Simulation summary

| Compound | Symmetry | System | Theory | Remark | Result |
|---|---|---|---|---|---|
| one Cd atom on a substrate-free GaS single layer with an isolated S vacancy in the uppermost S plane | - | - | HSE06+rVV10 on r2SCAN+rVV10 geometries | not checked against measurements | penetration barrier from above, relative to the landing site 2.09 eV; penetration barrier from below, relative to the landing site 1.93 eV |
| α-cristobalite SiO2(101) with 4.9 single silanols per nm² | - | reaction O-H* + O-SiH3* → (O)2SiH2* + H2 (later ligand exchange; following O-H* + SiH3(NiPr2) → O-SiH3* + HNiPr2; the grafted Si is bonded to one O of the surface), 1.63 nm² cell | RPBE//r2SCAN+rVV10 | r2SCAN+rVV10 missed its lab check on barriers | activation energy 1.84 eV; E(TS) − E(adsorbed products) 2.39 eV |
| Sc$_{2}$O$_{3}$ in non-crystalline form | - | one H2 molecule, at one cell's bottleneck, in a ring of 4 Sc and 4 O atoms, centred 1.71 Å from the nearest atom of the undisturbed glass, closest contact H to O 1.76 Å | r2SCAN on r2SCAN+rVV10 geometries | not checked against measurements; a learned potential made the glass; for the intact gas, which may also react with the glass | permeation barrier (highest point on the lowest-barrier path through the glass, relative to the free gas) 1.91 eV; diffusion energy barrier ΔE$_{diff}$ (top of the easiest pathway through the glass, with the lowest-energy site as zero) 1.31 eV |
| wet-etch step in which HCl in water breaks the In-N bond of the InN cluster model In(OH)$_{2}$(H$_{2}$O)-NH$_{2}$ | - | pathway with the new ligand coordinating to the metal first, 3 additional explicit waters, preformed etchant complex at 1 mol/L | ωB97M-V/SMD//B3LYP-D4 | this method missed its lab check; includes the metal's uptake of water; the metal may hold too few waters | electronic energy ΔE of the second TS (rupture of the In–N bond) measured from the separated reactants -98.2 kJ mol⁻¹ |
| adsorbate-free Ru(0001) | - | band of the antisymmetric C-H stretch of CH3 bonded to O (2 modes per cell) at the reacting site before the step OMe* + H* → MeOH (earlier: MeOH dissociates at a bond to H), supercell cross-section 1.0 nm² | rev-vdW-DF2 | not checked against measurements | integrated IR absorption intensity per cell, polarised along the surface normal 0.0 km/mol |
| 4H-SiC | P63mc | P on Si's site next to a vacancy of Si, on the hexagonal site of Si and the quasi-cubic site of Si, net spin 1 μB at charge -2 and 0 μB at charge -3 | r²SCAN | this method missed its lab check | charge-state transition level (2−/3−) referenced to the VBM 2.38 eV; charge-state transition level (2−/3−) under the CBM 0.22 eV |
| In-Zn-O in the amorphous phase (In:Zn at. ratio 1:1) | - | Zn atom (bonded to 4 O; 3.38 Å from the defect) at an O vacancy holding one H (charge +1; as H on metal; the missing O was bonded to 3 In; nearest metals In at 1.9 Å, In at 2.3 Å, In at 2.6 Å, Zn at 3.3 Å and Zn at 3.3 Å) | r²SCAN | such values missed their lab check; a learned potential made the glass; includes a lasting rearrangement of the glass | ⁶⁷Zn NMR quadrupolar coupling parameter C_Q 22.0 MHz; electric-field-gradient (EFG) asymmetry η 0.70 |
| H-covered Si(111) (one H on each first-layer Si) after incorporating 1.7 HF units per nm² of surface | - | recoil ejection of Si(SiH)F2 from the surface, single trajectory, recoil energy 24.88 eV, whole Si(SiH)F$_{2}$ group kicked along the outward surface normal, 3 Si–Si bonds to the surface, group's Si atom 2.98 Å below the topmost atom, 1.15 nm² cell, 0 K | r2SCAN molecular dynamics | - | attractive force drawing Si(SiH)F$_{2}$ back to the surface after 7.59 fs 3.20 eV/Å; attractive force drawing Si(SiH)F$_{2}$ back to the surface after 15.17 fs 4.82 eV/Å; attractive force drawing Si(SiH)F$_{2}$ back to the surface after 22.83 fs 4.90 eV/Å; attractive force drawing Si(SiH)F$_{2}$ back to the surface after 30.54 fs 3.85 eV/Å; attractive force drawing Si(SiH)F$_{2}$ back to the surface after 39.55 fs 2.11 eV/Å; attractive force drawing Si(SiH)F$_{2}$ back to the surface after 48.66 fs 1.52 eV/Å |
| MnCl$_{2}$(10-14) slab | - | reaction Mn* + CH3CN(g) → Mn(CH3CN)* at a top Mn atom (originally bonded to 5 Cl), 1.58 nm^2 surface supercell | r2SCAN+rVV10 | not checked against measurements | reaction energy for uptake of the ligand -0.88 eV |
| the aqueous oxidation of the Si-Si bond of SiH2(OH)-SiH3 (a cluster model of silicon) by H2O2 with NH3 | - | 3 further explicit waters, etchant at 1 mol/L, its parts already together, multistep oxidation | LC-ωPBE-D3(BJ)/SMD//B3LYP-D4 | this method missed its lab check; the change with temperature is unreliable | base-10 logarithm of the per-bond Eyring rate in s⁻¹ at 80 °C and a pre-associated etchant concentration of 1 mol L⁻¹ 0.8 |
| adsorbate-free Mo(110) | - | band of the Al-O stretch of O bonded to Al, C and two Mo (mixed with the rock of CH3 bonded to C; skeletal bend at Mo bonded to Al, 10 Mo and O; the lower in wavenumber of 2 such; one mode per cell) at the reacting site after the step AlMe2(OiPr) → AlMe(OiPr)* + Me*, supercell cross-section 1.1 nm² | r2SCAN+rVV10 | such values missed their lab check in r2SCAN+rVV10; the product may have lower forms | vibrational frequency in the harmonic approximation 434 1/cm; harmonic frequency with H replaced by D 396 1/cm |
| the aqueous cleavage of the Si-Cl bond of Si(SiH3)3-Cl (a cluster model of silicon after a halogen's etch) by F⁻ | - | 2 further explicit waters, etchant at 1 mol/L, associative path | DLPNO-CCSD(T)/CBS//B3LYP-D4 plus ωB97M-V/SMD solvation | this method missed its lab check; no saddle was found, so a constrained structure stands in for it | ΔG of TS2 vs. separated reactants (Si–Cl cleavage, 25 °C) -33.3 kJ mol⁻¹ |
| SiCl4 adsorbed on Si-terminated NiSi2(111) precovered with 5.2 Cl per nm² | - | 1.15 nm² cell | rev-vdW-DF2 | this method missed its lab check on clean surfaces | energy of adsorption (negative = exothermic) -0.54 eV; adsorption energy relative to that on the clean surface (positive = destabilized) -0.14 eV |
| TiN/o-ZrO$_{2}$/TiN stack in short circuit ((001)-oriented Pca2_1 film, Ti-terminated (111) electrodes) | - | 8 cation planes thick, rock-salt TiN strained to fit the film, abrupt single-domain model, polarization counted from cubic fluorite, with 1/2 O added and 1/2 H added for each outermost cation at its top interface | LDA on r2SCAN+rVV10 geometries | not checked against measurements; a band edge is near the Fermi level in r2SCAN+rVV10, so carriers may spill into the film; electrons in the film probably pin an interface's barrier | ferroelectric modulation of the two-interface mean electron barrier (P↑ minus P↓) 0.19 eV |
| ferroelectric Pca2_1 Hf$_{0.5}$Zr$_{0.5}$O$_{2}$(001) film sandwiched between Cu(111) electrodes under short-circuit conditions | - | 8 cation planes thick, ordered alloy, fcc Cu strained to fit the film, abrupt single-domain model, polarization counted from cubic fluorite, polarized from bottom to top, with one O moved from the film's outermost layer into the electrode at the bottom interface, one per 79 Å², neutral cell, planes counted from the interface that the polarization points away from | r2SCAN+rVV10 | not checked against measurements; the moved atom left the layer that it was put in | defect-induced band-edge shift in cation plane 7 (referenced to E$_{F}$) 0.04 eV; defect-induced band-edge shift in cation plane 8 (referenced to E$_{F}$) 0.02 eV |
| adsorbate-free Rh(111) | - | C atom (in a molecule with no bond to the surface; bonded to 2 H, C and Ga; one of 3 alike) of intact adsorbed GaEt3, adsorbate coverage of 1.01 per nm² | r2SCAN ΔSCF on r2SCAN+rVV10 geometries | not checked against measurements; at best metastable, as a reacted form is lower | initial-state part of the C 1s shift (relative to C bonded to 2 H, C and Ga in gaseous GaEt3, after adding the adsorbate-free surface's work function) 1.79 eV |
| CH$_{3}$CHCH$_{2}$ adsorbate on the Si-terminated (011) surface of PtSi (axis setting b < a < c) precovered with 15.8 Si atoms per nm² | - | cell cross-section 1.58 nm^2 | optB88-vdW//rev-vdW-DF2 | the same calculation in rev-vdW-DF2 missed its lab check on clean surfaces; the surface itself rearranges; the search may have missed a lower arrangement of the layer | energy of adsorption (negative = exothermic) -1.96 eV; adsorption energy relative to that on the clean surface (positive = destabilized) -0.25 eV |
| gaseous HfCp(OMe) | - | name: (cyclopentadienyl)(methoxo)hafnium | G0W0@ωB97X-D3(BJ)//ωB97X-D3(BJ) | not checked against measurements; spin-contaminated | IE of occupied level 1, numbered from the top with degenerate levels merged 6.0 eV; IE of occupied level 2, numbered from the top with degenerate levels merged 9.1 eV; IE of occupied level 3, numbered from the top with degenerate levels merged 10.7 eV; IE of occupied level 4, numbered from the top with degenerate levels merged 13.3 eV; IE of occupied level 5, numbered from the top with degenerate levels merged 13.8 eV; IE of occupied level 6, numbered from the top with degenerate levels merged 15.2 eV |
| reaction Ni(Me-amd)2(g) + 8 N2O(g) → Ni(s) + 4 CO2(g) + 4 HCN(g) + 7 H2(g) + 8 N2(g) | - | Me-amd: N,N'-dimethylacetamidinate | rev-vdW-DF2 | this method missed its lab check, putting depositions too far uphill | electronic energy change of the reaction, ΔE -11.28 eV; ΔG$_{rxn}$ (200 °C, each gas at 1 bar) -22.50 eV; ΔG$_{rxn}$ (300 °C, each gas at 1 bar) -24.42 eV; ΔG$_{rxn}$ (400 °C, each gas at 1 bar) -26.36 eV |
| amorphous SiOₓ with x = 1.75 (modelled as Si40O70) | - | one triplet O2 molecule, at one cell's lowest site, centred 3.26 Å from the nearest atom of the undisturbed glass, closest contact O to O 3.21 Å, at rest | r2SCAN+rVV10 | the glass is a bond-switching model; the search can miss sites where the gas takes an electron or reacts | q$_{Bader}$(molecule) -0.01 e; on-molecule spin as a fraction of the free-molecule spin (S/S$_{free}$) 0.99; length of the intramolecular bond (r$_{intra}$) 1.225 Å; maximum displacement magnitude among the glass matrix atoms 0.02 Å; strain energy E$_{strain}$ of the host glass 0.00 eV |
| reaction Ir(MeCp)(chd)* + O* → Ir(cyclo[C(CH2)CHCHCHCH])(chd)* + OH* on Ir(100) | - | chd: 1,3-cyclohexadiene | harmonic transition-state theory on rev-vdW-DF2 | this method missed its lab check on barriers; an adsorbate's ring lies on the surface, and has nearly left its metal | log10 of the site-normalized forward rate constant in s⁻¹ at unit coverages, 200 °C 4.1; log10 of the site-normalized forward rate constant in s⁻¹ at unit coverages, 300 °C 5.6; log10 of the site-normalized forward rate constant in s⁻¹ at unit coverages, 400 °C 6.7; log10 of the backward rate constant in site⁻¹ s⁻¹ at 300 °C and unit coverages -7.1 |
| hydroxylated hexagonal La$_{2}$O$_{3}$(0001) surface with 10.0 OH/nm² | - | band of the bend of OH bonded to three La (the lower in wavenumber of 2 such; 5 modes per cell) at the reacting site after the step O-H* + MoO2Cl2 → O-MoO2Cl* + HCl, supercell cross-section 1.2 nm² | GGA-PBEsol | not checked against measurements; one of several forms of this termination; the product may have lower forms | integrated IR absorption intensity per cell, polarised along the surface normal 5.2 km/mol |
| the intermediate in the aqueous cleavage of the Sn-O bond of SnF3-OSn(OH)3 (a cluster model of SnO2) by HF | - | 3 further explicit waters, etchant at 1 mol/L, a path on which the metal first binds the new group; at this point: with the bond whole and a new group other than water on the metal | ωB97M-V/SMD//B3LYP-D4 | - | Sn-O WBO (bond to leaving group) 0.44; IAO charge on the central Sn atom 2.13 e; IAO atomic charge on the departing O atom -0.85 e |
| zinc-blende InP | F-43m | Se on P's site next to a vacancy of P, charge +1, spin 1/2, about C1 symmetry, nucleus: In with 3 P at 2.56 to 2.62 Å and 1 In at 3.29 Å, 4.1 Å from the atom with the most spin | DD-PBE0 on HSE06 geometries | this charge is never the stable one | local spin population from Voronoi analysis 0.172 electrons |